Compound; System; Method; Remark; Electron affinity [eV]
ordered W0.75Mo0.25S1.75Te0.25; 2D form, biaxial strain ε_∥ = +1.2%; revTPSS; doubtful; 3.93
ZnGeBr6; 2D form; HSE06@PBE; -; 5.14
InSbSeTe2; 2D form; HSE06@PBE; doubtful: the step to a band edge, which was taken from another method's bands, may not hold here; 4.79
AsSbSTe2; sheet; HSE03; doubtful; 4.80
Sb2STe2; sheet, +2.4% biaxial strain in its plane; DFT (PBE); -; 4.62
GeBi2Te4; sheet; PW91; doubtful; 4.39
gallium monotelluride (GaTe); 2D form; DFT (PBEsol); -; 3.82
SnBiSbSe4; sheet; DFT (PBE); doubtful; 5.05
Sn2PNCl2; 2D form; PBEsol+D3(BJ); doubtful; 5.13
SnSSe; sheet; DFT (PBE); doubtful; 5.43
indium(II) selenide (InSe); 2D form; SCAN; -; 4.51
Bi2InSbS6; 2D form; DFT (r2SCAN); doubtful; 4.78
cadmium lead oxide CdPb3O4; 2D form, biaxial strain ε_∥ = +1.6%; HSE06@PBE; doubtful; 2.54
titanium tin sulfide TiSnS4; 2D form, biaxial strain ε_∥ = +2.4%; DFT (PBE); -; 6.34
ZnBi2Te4; sheet, +1.2% biaxial strain in its plane; revPBE; -; 4.42
AlN; sheet; rev-vdW-DF2; -; 2.72
ordered GaSe0.5S0.5; 2D form; PBE+SOC; -; 3.95
WSe2; sheet, +1% biaxial strain in its plane; DFT (r2SCAN); -; 3.86
ordered InSe0.5S0.5; 2D form, biaxial strain ε_∥ = +2.4%; DFT (PBE); doubtful; 4.86
ZrSn2PtSe8; sheet, +2.25% biaxial strain in its plane; DFT (PBE); -; 5.65
ReNbS2Te2; 2D form; DFT (r2SCAN); doubtful; 3.55
thallium monoiodide (TlI); 2D form, biaxial strain ε_∥ = +1.5%; LAK; -; 2.27
SnGeRhVTe6; 2D form; DFT (r2SCAN); doubtful; 4.77
stannic selenide (SnSe2); 2D form, with the lattice vectors of SnS2; DFT (PBEsol); -; 4.99